Simulation summary

According to HSE06, Zr2FeIr2CoAl2 (P-4m2) has a calculated energy band gap of 0.00 eV.
At the HSE06+D3(BJ) level, C5H5Cl3Ti (P2_1/m, monoclinic) (at p = 1 GPa) shows a calculated energy band gap of 3.77 eV.
At the HSE06 level, HfZr2CoNi2Al3 (Amm2, orthorhombic) (ε_biax = +2% in the (001) plane, all other strains zero) shows a calculated energy band gap of 0.00 eV.
According to PBEsol, Pb4Sn4SeTe7 (R3m, rhombohedral) has a calculated energy band gap of 0.16 eV.
At the DD-r2SCANH level, C3Cl3N3 (C2/c, monoclinic) (at p = 8 GPa) shows a calculated energy band gap of 5.88 eV.
At the LDA level, Zr2PtPdGa2 (P-6m2, hexagonal) shows a calculated energy band gap of 0.00 eV.
At the HSE06+D3(BJ) level, C10H24Cu2N4O8 (P-1, triclinic) (at p = 8 GPa) (remark: not the ground state) shows a calculated energy band gap of 3.41 eV.
According to r2SCAN+D3(BJ), LiO2I (Cmcm, orthorhombic) has a calculated energy band gap of 1.34 eV.
At the HSE06 level, a two-dimensional crystal of SnMgSSe (biaxial strain ε_∥ = +0.75%) shows a calculated energy band gap of 2.13 eV.
At the HSE06 level, Cs2PdTe2 (Immm) shows a calculated energy band gap of 1.31 eV.
According to PBEsol, Zn2V3MnO8 (R-3m) (+1.5% biaxial strain in the (0001) plane, other dimensions held) has a calculated energy band gap of 0.00 eV.
According to optB86b-vdW, 36H-SiC has a calculated energy band gap of 1.87 eV. In experiments on SiC (α (wurtzite), P63mc), the band gap is 3.3 eV (indirect).
At the vdW-DF-cx level, Ti3Sn (Cmcm) (-3% biaxial strain in the (001) plane) shows a calculated energy band gap of 0.00 eV.
According to HSE06, Mg3CdSn2S6 (P4mm, tetragonal) has a calculated energy band gap of 0.45 eV.
At the evGW0@r2SCAN level, ZnGeS3 (R-3, rhombohedral) shows a calculated energy band gap of 2.28 eV.
According to HSE06@PBE, MgPbSeTe (Pmm2) has a calculated energy band gap of 0.44 eV.
According to M06-2X, Mg2Mn2S3Se (Cm, monoclinic) (ε_[001] = +3%, uniaxial) has a calculated energy band gap of 5.04 eV.
At the HSEsol level, Cd3Hg2Se2Te3 (Cm, monoclinic) (biaxially strained by +1.6% in the (001) plane) shows a calculated energy band gap of 0.18 eV.
According to HSE06, SrCaCu4O6 (P2_1/m, monoclinic) has a calculated energy band gap of 0.42 eV.
At the r2SCAN level, NbVNi12In2 (I4/mmm, tetragonal) shows a calculated energy band gap of 0.00 eV.
At the GW (G0W0@r2SCAN) level, Na2MnSiSe4 (P-4, tetragonal) (biaxially strained by -0.5% in the (100) plane) shows a calculated energy band gap of 3.15 eV.
According to LDA, TlICl6 (R-3m, rhombohedral) has a calculated energy band gap of 1.93 eV.
According to LDA, XeC2O4F2 (C2/m, monoclinic) (at p = 1.5 GPa) has a calculated energy band gap of 3.01 eV.
At the HSE06 level, YRu2Cd3 (P6/mmm) (at 20 GPa) shows a calculated energy band gap of 0.00 eV.
At the HSE06+D3 level, Ga8Se5S3 (P3m1, trigonal) (at p = 0.5 GPa) shows a calculated energy band gap of 2.03 eV.
At the GW (G0W0@r2SCAN) level, YCuW2O8 (P-1, triclinic) shows a calculated energy band gap of 2.55 eV.
At the GW (G0W0@r2SCAN) level, Ba4BiI5 (Immm, orthorhombic) (remark: doubtful: the differences between the cells may be largely numerical noise or rounding) shows a calculated energy band gap of 2.46 eV.
At the HISS level, Zr4Ir4Si3Ge (Pm, monoclinic) (ε_[100] = -4.5%, uniaxial) shows a calculated energy band gap of 0.00 eV.
At the r2SCAN level, Zn5Mn2Sb (I4mm, tetragonal) (remark: not the ground state) shows a calculated energy band gap of 0.00 eV.
According to HSE06, RbKLiSb (P-6m2, hexagonal) has a calculated energy band gap of 1.04 eV.
At the HSE06+D3(BJ) level, CN2OS2 (P212121) shows a calculated energy band gap of 3.20 eV.
According to HSE06+D3(BJ), Zr3Se2Te4 (P-3m1, trigonal) has a calculated energy band gap of 0.00 eV.